Simulation summary

[r2SCAN+D3(BJ)] delta-GaSe (P63mc, #186), uniaxial strain ∥ [1-100]: -2%: lattice constant a = 3.704 Å, lattice constant c = 32.30 Å, density = 5.084 g/cm³, mean distance to the nearest neighbour = 2.434 Å, shortest distance from Se to its first shell of neighbours = 2.438 Å, longest distance from Se to its first shell of neighbours = 2.452 Å; vs measured: unstrained GaSe (hexagonal): density = 5.03 g/cm³ (300 K); unstrained GaSe (δ, P63mc): a = 3.755, c = 31.99 Å (single crystal, X-ray diffraction)